formula & space group & system & theory & remark & result \\
\hline
(100) AsIn3SSe2 surface & Pmn21 & film 6.2 angstroms in thickness & HISS & - & electron affinity 4.27 eV \\
YAlSi & P-62m & (10-10) surface, 6.0 Å film & DFT-LDA & doubtful: it includes the strain energy of another functional's geometry & surface energy 1.41 J/m² \\